Calculated properties

When cubic ZnPd₃ (Pm-3m) is calculated with GGA-PBEsol (remark: without LO-TO splitting), the top optical phonon is 229 cm⁻¹. When tetragonal GaInLi₂O₄ (I-4) (P = 3 GPa) is calculated with GGA-PBEsol (remark: without LO-TO splitting), the top optical phonon is 652 cm⁻¹. When cubic AlPtCoMn (F-43m) is calculated with PBEsol+DMFT, the largest lasting moment of a d shell in the paramagnet is 3.686 μB and the largest instantaneous moment of a d shell is 3.820 μB. When Al3P2N (P-4m2) is calculated with PET-MAD-S 1.6 (machine-learned potential), the shear modulus (Hill average) is 66.62 GPa, the Young's modulus (Hill average) is 167.2 GPa, the elastic constant C11 is 209.5 GPa, the elastic constant C12 is 57.77 GPa, the elastic constant C13 is 84.55 GPa and the elastic constant C33 is 153.8 GPa. When tetragonal NiCo₄Sc₅ (P4/mmm) (uniaxial strain ∥ [100]: +2.4%) is calculated with GGA-PBEsol, the theoretical band gap is 0.0 eV. When monoclinic MoZrS₄ (Cm) is calculated with optB86b-vdW, the volume is 19 Å³ per atom. We ran HSE06+BSE on Ba2AlTaO6 (Fm-3m) and found that its binding energy of the lowest direct exciton is 0.766 eV and its refractive index at 589 nm with excitons is 2.201. When In4BAs4Sb (R3m) is calculated with r2SCAN meta-GGA, the volume is 27 Å³ per atom.